DFT results

When triclinic PtSeBr2 (space group P-1) is calculated with r²SCAN+rVV10, the nearest neighbours (Pt–Se) is 2.39 Å, the nearest neighbours (Se–Br) is 2.43 Å and the nearest neighbours (Pt–Br) is 2.51 Å.

When TlPbHgCl5 (space group C2/c) is calculated with r²SCAN+rVV10, the nearest neighbours (Hg–Cl) is 2.52 Å, the nearest neighbours (Pb–Cl) is 2.79 Å and the nearest neighbours (Tl–Cl) is 3.01 Å.

We ran DFT (r2SCAN) on C15 ZrW2 and found that its nearest neighbours (W–W) is 2.70 Å and its nearest neighbours (Zr–W) is 3.16 Å.

We ran DFT (r2SCAN) on orthorhombic Y2IrGe6 (space group Cmce) and found that its nearest neighbours (Ir–Ge) is 2.39 Å, its nearest neighbours (Ge–Ge) is 2.44 Å and its nearest neighbours (Y–Ge) is 2.99 Å.

We ran DFT (r2SCAN) on monoclinic LaAm5N6 (space group C2/m) and found that its nearest neighbours (Am–N) is 2.41 Å and its nearest neighbours (La–N) is 2.62 Å.

When tetragonal ScGa2Al (space group P4/mmm) is calculated with DFT (r2SCAN), the nearest neighbours (Ga–Al) is 2.87 Å and the nearest neighbours (Sc–Ga) is 2.87 Å.

We ran DFT (r2SCAN) on rhombohedral Pr4Si3S12 (space group R3c) and found that its nearest neighbours (Si–S) is 2.11 Å and its nearest neighbours (Pr–S) is 2.88 Å.

When C4H14Li2O12P4 (space group C2/c) is calculated with r²SCAN+rVV10, the nearest neighbours (H–O) is 0.98 Å, the nearest neighbours (H–C) is 1.09 Å, the nearest neighbours (P–O) is 1.50 Å and the nearest neighbours (Li–O) is 1.85 Å.